Computed values

InN(11-20) surface, 5.4-Å-thick slab / MACE-MPA-0 (machine-learned potential) / E_surf: 1.38 J/m²
ordered In0.5Ga0.5N(11-20) surface (R-3m), 7.8-Å-thick slab / PBEsol / E_surf: 1.68 J/m²
Au3Zn(111) surface (Pm-3m), 9.3-Å-thick slab / PBE (remark: doubtful: it includes the strain energy of another functional's geometry) / E_surf: 0.56 J/m²
CoPd(001) surface (C2/m), 8.7-Å-thick slab / r²SCAN (remark: doubtful: it includes the strain energy of another functional's geometry) / E_surf: 1.72 J/m²
GaAlInP3 (P3m1), (11-20) surface, 4.0 Å film / PBEsol+D3(BJ) (remark: doubtful: it includes the strain energy of another functional's geometry) / E_surf: 0.89 J/m²
WC-type MoP(11-20) surface, 6.5-Å-thick slab / PBE / E_surf: 2.31 J/m²
Sc3In2N5 (C2/m), (100) surface, 9.2 Å film / PBEsol / E_surf: 2.46 J/m²
SiO2 (Pna21), (100) surface, 12.7 Å film / PBEsol / E_surf: 2.04 J/m²; vs expt.: SiO2 (amorphous): mean surface energy 0.259 J/m² (296 K, surface enthalpy, dried precipitated silica gel, heat of solution calorimetry)